Q: What does r2SCAN give for a neutral V_In center in indium orthoarsenate in Cmcm (36-atom cell)?
A: The calculated widest band gap in the vicinity of the Fermi level is 1.786 eV and the calculated occupied-unoccupied gap is 0.236 eV.

Q: What does revPBE0 give for O substituting for S in stannite Cu2HgGeS4 in I-42m (1 in 16)?
A: The calculated widest band gap in the vicinity of the Fermi level is 1.575 eV and the calculated occupied-unoccupied gap is 1.575 eV.
In the lab, undoped Cu2HgGeS4 (high-temperature orthorhombic, Pmn21) shows a band gap of 1.6 eV.